First-principles data

ωB97X-D3(BJ) predicts that HfH2Cl2 + SiH4 → HfH3Cl + SiH3Cl (gas-phase ligand exchange) has a length of the first reactant's hafnium–chlorine bond undergoing reaction of 2.32 Å, a Mayer bond index for the Hf-Cl bond that reacts in the first reactant of 1.15, a Hirshfeld partial charge on the Hf atom of the first reactant of 0.69 e, a Si–H bond length (reacting bond, second reactant) of 1.48 Å, a Mayer bond order of the reacting Si-H bond in the second reactant of 0.96 and a Hirshfeld partial charge on the Si atom of the second reactant of 0.29 e.